First-principles data

## YAl$_{3}$N$_{4}$ in I-42m, #121
r²SCAN results
crystal density: 3.89 g/cm³
energy relative to competing phases: 237 meV per atom
cohesive energy (E$_{coh}$): 5.73 eV/atom

## La$_{3}$Sc$_{7}$Ge$_{8}$ in P-1, #2, ISPIN = 1
r²SCAN results
crystal density: 5.47 g/cm³
cohesive energy (E$_{coh}$): 4.90 eV/atom
electronic density of states at the Fermi level N(E$_{F}$): 0.535 per eV per atom

## Sn$_{2}$SiO$_{6}$ in P2$_{1}$, #4
r2SCAN+rVV10 results
crystal density: 5.72 g/cm³
energy relative to competing phases: 73 meV per atom
cohesive energy (E$_{coh}$): 5.45 eV/atom

## BaTi$_{2}$Se$_{5}$ in Cm, #8
r²SCAN results
crystal density: 5.18 g/cm³
cohesive energy (E$_{coh}$): 4.58 eV/atom